Task: estimate the MS-B86bl result for CdMgSi2P4 (I-4).
Answer: electron effective mass 0.39 m_0

Q: What does r2SCAN give for Sc2O2S (P-3m1)?
A: The electron effective mass is 0.80 m_0.